DFT results

Formula & Case & Functional & Remark & Si 2p BE (vs. E_F, calibrated to one measured line) [eV] \\
\hline
monoclinic HfO2(010) sandwiched between TiN(001) electrodes & added Si atom (bonded to 4 O at 1.61 to 1.68 Å; 3.1 Å into the monoclinic HfO2(010) from the electrode's outer plane) at Si on Hf's site (3.1 Å into the monoclinic HfO2(010) from the electrode's outer plane) in a stack & r²SCAN ΔSCF & atoms' shifts narrowly missed their lab check; one small model of the interface; the stack has a lower, rebuilt form; includes a wider rearrangement of the stack; the oxide's binding energies are probably too high & 103.69 \\